{"compound": "intermetallic Pd2Pt7AuAg", "space_group": "Cm", "method": "PBEsol", "electronic density of states near the Fermi level (within about 0.4 eV) [states/eV per atom]": 1.294}
{"compound": "Al4NP2Sb", "space_group": "P1", "method": "TASK", "electronic density of states near the Fermi level (within about 0.4 eV) [states/eV per atom]": 0.084}